Simulation summary

Within RPBE, the (0001) surface plane of rhombohedral AgGeAsSe in R3m (remark: relaxed again to a volume 10% larger than its try's) is found to have a DFT-RPBE CO adsorption energy of -0.22 eV.
Within RPBE, triclinic Cu19Sn16 in P1 (remark: −0.54 eV and −0.75 eV on other faces) is found to have a DFT-RPBE CO adsorption energy of -0.55 eV.
Within RPBE, the (010) surface of ScZr2N3 in Immm is found to have a DFT-RPBE CO adsorption energy of -0.44 eV.
The (100) surface plane of tetragonal Hg2SnGeAs4 in I-4 was studied in RPBE (remark: relaxed again to a volume 10% larger than its try's), where its DFT-RPBE CO adsorption energy equals -0.03 eV.
The (010) surface plane of Co2Si-type dinickel germanide (slab: large) was studied in RPBE, where its DFT-RPBE CO adsorption energy equals -1.39 eV.
The (010) surface plane of orthorhombic PdGeSb in Pbca was studied in RPBE, where its DFT-RPBE CO adsorption energy equals -0.18 eV, its DFT-RPBE COOH adsorption energy equals -0.03 eV and its E_ads(CO) − E_ads(COOH) (RPBE) equals -0.14 eV.
Within RPBE, the (110) surface plane of cubic LiCu2Si in Fm-3m is found to have a DFT-RPBE CO adsorption energy of -0.49 eV.
The (20-1) surface plane of monoclinic Fe3Sn4 in C2/m was studied in RPBE, where its DFT-RPBE CO adsorption energy equals -1.00 eV, its DFT-RPBE COOH adsorption energy equals 0.03 eV and its E_ads(CO) − E_ads(COOH) (RPBE) equals -1.03 eV.
Within RPBE, the (10-10) surface of SrRh6B4 in P6/mmm is found to have a DFT-RPBE CO adsorption energy of -2.03 eV.
Within RPBE, the (11-20) surface plane of trigonal Ti2Rh3Cu in P-3m1 is found to have a DFT-RPBE CO adsorption energy of -1.659 eV.
Within RPBE, the (010) surface plane of monoclinic Cu2CdGeTeSe3 in Cm (remark: relaxed again to a volume 9% larger than its try's) is found to have a DFT-RPBE CO adsorption energy of -0.63 eV.
The (010) surface plane of orthorhombic Sn3Se in Pmm2 was studied in RPBE (remark: relaxed again to a volume 9% larger than its try's), where its DFT-RPBE CO adsorption energy equals -0.01 eV, its DFT-RPBE COOH adsorption energy equals -0.10 eV and its E_ads(CO) − E_ads(COOH) (RPBE) equals 0.08 eV.
Within RPBE, the (210) surface plane of orthorhombic TbRhGe in Pnma (slab: large) is found to have a DFT-RPBE CO adsorption energy of -1.235 eV.
The (10-10) surface plane of hexagonal Zr5Sb3S in P63/mcm (slab: large) was studied in RPBE, where its DFT-RPBE CO adsorption energy equals -1.96 eV.
Hf4AlSi in I422 was studied in RPBE (remark: −2.64 eV and −2.60 eV on other faces), where its DFT-RPBE CO adsorption energy equals -2.892 eV.
Within RPBE, the (20-21) surface plane of trigonal HfZr3N2 in P-3m1 is found to have a DFT-RPBE CO adsorption energy of -2.619 eV.